Simulation summary

1. wurtzite ZnO (P63mc), Cu on Zn's site next to a vacancy of O, charge 0, spin 1/2, about Cs symmetry, nucleus: Zn with 3 O at 2.00 to 2.01 Å, 2.99 Å from the atom with the most spin: DD-PBE0 on HSE06 geometries (remark: this charge is never the stable one; the isotropic part lacks core polarization) isotropic hyperfine coupling constant of ⁶⁷Zn -2.96 MHz, b(⁶⁷Zn) (hyperfine convention A∥ = a + 2b) 0.26 MHz
2. alpha-aluminium oxide, pair made of N at the O position and Zn at the Al position (N_O–Zn_Al), charge 0, spin 1, about C1 symmetry, nucleus: Zn with 5 O at 1.91 to 2.22 Å and 1 N at 2.28 Å, part of the defect, 2.28 Å from the atom with the most spin: PBEsol on HSE06 geometries (remark: the isotropic part lacks core polarization) isotropic hyperfine coupling constant of ⁶⁷Zn -7.41 MHz, b(⁶⁷Zn) (hyperfine convention A∥ = a + 2b) 3.94 MHz
3. zinc blende gallium(III) arsenide (F-43m), pair made of Si at the As position and Zn at the Ga position (Si_As–Zn_Ga), charge -1, spin 1/2, about C3v symmetry, nucleus: Zn with 3 As at 2.43 Å and 1 Si at 2.55 Å, part of the defect, 2.55 Å from the atom with the most spin: HSE06 (remark: the isotropic part lacks core polarization) isotropic hyperfine coupling constant of ⁶⁷Zn 2.45 MHz, b(⁶⁷Zn) (hyperfine convention A∥ = a + 2b) 10.6 MHz
4. cubic indium sesquioxide, pair made of Sn at the In position and Zn at the In position (Sn_In–Zn_In), charge +1, spin 1/2, on the In site with 6 O at a mean 2.19 Å and the In site with 6 O at a mean 2.19 Å, about C1 symmetry, nucleus: Zn with 4 O at 2.01 to 2.15 Å, part of the defect, 2.63 Å from the atom with the most spin: PBEsol on HSE06 geometries (remark: a lower, rearranged state exists; the isotropic part lacks core polarization) isotropic hyperfine coupling constant of ⁶⁷Zn -12.5 MHz, b(⁶⁷Zn) (hyperfine convention A∥ = a + 2b) 2.78 MHz